DFT results

| compound | symmetry | case | method | result |
|---|---|---|---|---|
| ReTa₄N₃ | P6̄m2 | - | r2SCAN | ρ_calc 16.20 g/cm3; signed distance to the hull of all other phases (positive above) 235 meV/atom; cohesion energy 7.63 eV/atom; Fermi-level density of states 0.42 per eV per atom |
| BeGaAlO4 | Pnma | - | r2SCAN | theoretical electronic band gap 5.45 eV |
| Pd₃Ni₁₈Ta₇ | C2/m | - | r2SCAN | formation energy per atom -0.33 eV/atom |
| Ac₂O₃ | Pnma | (101) surface | r2SCAN+rVV10 | ionisation energy 4.82 eV |